Calculated properties

We ran r²SCAN on NbVFe (Imma) and found that its unscreened plasma energy of free electrons is 3.78 eV, its least unscreened plasma energy over polarisations is 3.67 eV, its lowest plasmon is 9.93 eV, its sunlight absorbed by an opaque piece is 39 %, its daylight through a 10 nm film is 12 % and its width of hyperbolic range is 0.00 eV.
When PtNi2 (No. 63) is calculated with r²SCAN, the energy of formation is -0.10 eV per atom.